Calculations on MnVWO₆ [#2] with r²SCAN+U yield an O 2p orbital occupancy per atom of 4.9 and a band center ε_2p − E_VBM of occupied O states of -4.08 eV.